Simulation summary

compound & symmetry & case & functional & remark & E$_{f}$ [eV] \\
\hline
HgZnSeTe & R3m & neutral Cu interstitial, 28-atom cell, from the pure elements & WC & doubtful: it includes the strain energy of another functional's geometry & 1.0 \\